[r²SCAN] K3Ta3Si2O13 (P-62m): high-frequency edge of the phonon DOS = 1114 cm^-1, highest zone-centre LO frequency = 1114 cm^-1, average phonon wavenumber = 386 cm^-1, Debye temperature from the first moment of the phonon density of states = 740 K, largest phonon band gap = 49 cm^-1, E_ZPE = 71.8 meV per atom
[r²SCAN] KNaV2O6 (C2/c, no. 15): high-frequency edge of the phonon DOS = 1028 cm^-1, highest zone-centre LO frequency = 1017 cm^-1, average phonon wavenumber = 368 cm^-1, Debye temperature from the first moment of the phonon density of states = 706 K, largest phonon band gap = 108 cm^-1, E_ZPE = 68.4 meV per atom
[r2SCAN+rVV10] Cu2HgSiTe2Se2 (Fmm2) (remark: may be too low, without LO-TO splitting): high-frequency edge of the phonon DOS = 393 cm^-1
[r2SCAN+rVV10] ZrSnF6 (P2/c, no. 13): high-frequency edge of the phonon DOS = 590 cm^-1, highest zone-centre LO frequency = 590 cm^-1, average phonon wavenumber = 259 cm^-1, Debye temperature from the first moment of the phonon density of states = 497 K, largest phonon band gap = 0 cm^-1, E_ZPE = 48.2 meV per atom